DFT results

Task: estimate the DFT (PBE) result for the (10-10) facet of InCsI2 [No. 164] (13.4 Å film).
Answer: calculated band gap 2.48 eV

Task: estimate the DFT (r2SCAN) result for the (111) facet of L12 Ir3Zr (4.6 Å film).
Answer: calculated band gap 0.00 eV

Task: estimate the DFT (LDA) result for Co2Hf3Si3 [No. 63].
Answer: calculated band gap 0.00 eV

Experimentally, bulk KCl (rock salt, Fm-3m) has a band gap of 8.7 eV (mostly low-temperature values).
Task: estimate the hybrid DFT (HSE06) result for the (110) facet of sylvite (KCl) (15.8 Å film).
Answer: calculated band gap 5.55 eV